First-principles data

With r²SCAN, we obtain for LiNbO3-type PbZnO3 in R3c an enthalpy of formation of -1.21 eV/atom.
With r2SCAN+rVV10, we obtain for monoclinic GeNb2Te4 in P21/c, no. 14 an enthalpy of formation of -0.55 eV/atom.
With r²SCAN, we obtain for BaAuGa in P63/mmc an enthalpy of formation of -0.66 eV/atom.
Calculations on Zn15Si17As16P16 in C2 (no spin) with r2SCANh yield an enthalpy of formation of -0.31 eV/atom.
Calculations on monoclinic Ag6Li3Mg in P21/m, no. 11 with r²SCAN yield an enthalpy of formation of -0.14 eV/atom.
With r²SCAN, we obtain for orthorhombic As3Sc4Te in Cmmm, no. 65 an enthalpy of formation of -1.54 eV/atom.
With r2SCAN+rVV10, we obtain for monoclinic CaK2O4Pb in P2/c, no. 13 an enthalpy of formation of -1.93 eV/atom.
With r²SCAN, we obtain for triclinic Cu5O10P2 in P-1, no. 2 an enthalpy of formation of -1.45 eV/atom.